At the PBEsol level, Sc2HfZn in #123 shows a cell volume per atom of 20.1 Å3/atom.

According to PBEsol, ordered MoSn1.5Ge0.5 in #42 has a cell volume per atom of 19.4 Å3/atom.